First-principles data

We ran r2SCAN+rVV10 on Tl<sub>2</sub>Ge<sub>2</sub>Se<sub>5</sub> [C2/c] and found that its formation energy is -0.40 eV/atom. When CaNi<sub>2</sub>P<sub>4</sub> [Fddd] is calculated with r²SCAN, the formation energy is -0.70 eV/atom. When GeSiON<sub>2</sub> [Cm] is calculated with r²SCAN, the formation energy is -1.24 eV/atom. When Li<sub>3</sub>Sc(BO<sub>3</sub>)<sub>2</sub> [P2<sub>1</sub>/c] is calculated with r²SCAN, the formation energy is -2.79 eV/atom. When ScRu<sub>2</sub> [P6<sub>3</sub>/mmc] is calculated with r²SCAN, the formation energy is -0.40 eV/atom. When ErCr<sub>4</sub>Al<sub>8</sub> [I4/mmm] is calculated with GGA-PBEsol, the formation energy is -0.20 eV/atom. We ran r²SCAN on ZnInAlS<sub>4</sub> [P3m1] (spin-restricted) and found that its formation energy is -0.93 eV/atom. When Rb<sub>2</sub>SnTe<sub>4</sub> [P2<sub>1</sub>/c] is calculated with HSEsol, the formation energy is -0.66 eV/atom. We ran r²SCAN on LaNb4O6 [P4/mmm] and found that its formation energy is -2.64 eV/atom. We ran r²SCAN on Cu<sub>4</sub>GaSn [Cmcm] and found that its formation energy is -0.04 eV/atom. We ran r²SCAN on La2Au17 [R-3m] and found that its formation energy is -0.33 eV/atom. We ran vdW-DF-cx on In<sub>7</sub>Te [Cmmm] and found that its formation energy is 0.00 eV/atom. When Ba2ZnAs2 [Ibam] is calculated with r2SCAN+rVV10, the formation energy is -1.17 eV/atom. When ZrFe<sub>3</sub>Ge<sub>2</sub> [P6/mmm] is calculated with r²SCAN, the formation energy is -0.27 eV/atom. When Ca<sub>5</sub>Ge<sub>3</sub> [I4/mcm] is calculated with r²SCAN, the formation energy is -0.74 eV/atom. We ran r²SCAN on MnNiRhIn [F-43m] and found that its formation energy is -0.37 eV/atom.